Computed values

Crystal  System  Theory  Remark  Surface-normal component of the infrared intensity per cell [km/mol]
hydroxylated (101) face of α-cristobalite SiO2 with 4.9 OH nm⁻² present as single silanols  band of the O-H stretch of weakly hydrogen-bonded OH bonded to Si (the lower in wavenumber of 2 such; 2 modes per cell) at the reacting site before the step O-H* + HfCl4 → O-HfCl3* + HCl, 1.6 nm² cell  r²SCAN+rVV10  not checked against measurements  37